Simulation summary

[anisotropic Eliashberg theory in PBEsol] PdNa2H3 (Immm, orthorhombic): superconducting temperature by anisotropic Eliashberg theory = 1.6 K